DFT results

HfN4YZr2 (space group R3m) by DFT (r2SCAN) → optical absorption per unit volume of a small spherical particle in water between 400 and 700 nm 60 μm²/μm³, optical absorption per unit volume of a small spherical particle in water between 700 and 1350 nm 1.5 μm²/μm³
O7Sc5 (space group C2/m) by DFT (r2SCAN) → optical absorption per unit volume of a small spherical particle in water between 400 and 700 nm 5.2 μm²/μm³, optical absorption per unit volume of a small spherical particle in water between 700 and 1350 nm 19 μm²/μm³
In5La6Sn (space group Cmmm) by DFT (r2SCAN) → optical absorption per unit volume of a small spherical particle in water between 400 and 700 nm 19 μm²/μm³, optical absorption per unit volume of a small spherical particle in water between 700 and 1350 nm 4.0 μm²/μm³
As4Ba2Pd3Sc (space group P-4m2) by DFT (r2SCAN) → optical absorption per unit volume of a small spherical particle in water between 400 and 700 nm 15 μm²/μm³, optical absorption per unit volume of a small spherical particle in water between 700 and 1350 nm 11 μm²/μm³
Zr3Ni2Si3 (space group Cmcm) by DFT (r2SCAN) → optical absorption per unit volume of a small spherical particle in water between 400 and 700 nm 13 μm²/μm³, optical absorption per unit volume of a small spherical particle in water between 700 and 1350 nm 5.2 μm²/μm³
Au3GeLa2 (space group Fmmm) by DFT (r2SCAN) → optical absorption per unit volume of a small spherical particle in water between 400 and 700 nm 23 μm²/μm³, optical absorption per unit volume of a small spherical particle in water between 700 and 1350 nm 6.3 μm²/μm³
Al9Ca2Y (space group R-3m) by DFT (r2SCAN) → optical absorption per unit volume of a small spherical particle in water between 400 and 700 nm 11 μm²/μm³, optical absorption per unit volume of a small spherical particle in water between 700 and 1350 nm 3.2 μm²/μm³
Au2SbY5 (space group I4/mcm) by DFT (r2SCAN) → optical absorption per unit volume of a small spherical particle in water between 400 and 700 nm 24 μm²/μm³, optical absorption per unit volume of a small spherical particle in water between 700 and 1350 nm 6.6 μm²/μm³
Mg2Ni3Sn3 (space group P63/mcm) by DFT (r2SCAN) → optical absorption per unit volume of a small spherical particle in water between 400 and 700 nm 15 μm²/μm³, optical absorption per unit volume of a small spherical particle in water between 700 and 1350 nm 5.2 μm²/μm³
Al3Ga2Hf2 (space group C2/m) by DFT (r2SCAN) → optical absorption per unit volume of a small spherical particle in water between 400 and 700 nm 10 μm²/μm³, optical absorption per unit volume of a small spherical particle in water between 700 and 1350 nm 4.3 μm²/μm³
Mn5Rh (space group Cmmm) by DFT (r2SCAN) → optical absorption per unit volume of a small spherical particle in water between 400 and 700 nm 11 μm²/μm³, optical absorption per unit volume of a small spherical particle in water between 700 and 1350 nm 4.1 μm²/μm³
YRh2In5 (space group Immm) by DFT (r2SCAN) → optical absorption per unit volume of a small spherical particle in water between 400 and 700 nm 16 μm²/μm³, optical absorption per unit volume of a small spherical particle in water between 700 and 1350 nm 5.4 μm²/μm³